| crystal | space group | method | result |
|---|---|---|---|
| AlPtTa | F$\bar{4}$3m, cubic | PET-OMat-S (machine-learned potential) | shear modulus (Hill average) 68.23 GPa; Young's modulus (Hill average) 179.9 GPa; elastic constant C11 242.0 GPa; elastic constant C12 126.0 GPa; elastic constant C44 76.08 GPa; Poisson's ratio (Hill average) 0.318 |
| ordered Cs$_{0.25}$Rb$_{0.75}$BrF | Amm2, orthorhombic | PET-MAD-S 1.6 (machine-learned potential) | shear modulus (Hill average) 8.79 GPa; Young's modulus (Hill average) 23.26 GPa; highest zone-centre vibration of the computed cell 295.9 cm⁻¹; energy of mixing from RbBrF and CsBrF in the I4/mmm structure 7.524 meV/atom; Poisson's ratio (Hill average) 0.323; longitudinal speed of sound in a polycrystal 2.940 km/s |